Simulation summary

compound  case  theory  remark  ΔE vs. bulk rutile (P42/mnm) + free H2O at 0 K [meV per cation]  parent-crystal energy referenced to the bulk P42/mnm rutile phase [meV per cation]
unsupported (001) nanosheet of 6 cation layers taken from the Pbcn polymorph of GeO2 (isostructural with α-PbO2)  indexing cell 4.3 × 5.3 × 4.8 Å, surface cell 2×1, H2O coverage per face: 5 per 46 Å²  PBEsol on r2SCAN+rVV10 geometries  not checked against measurements  -107.9  98.0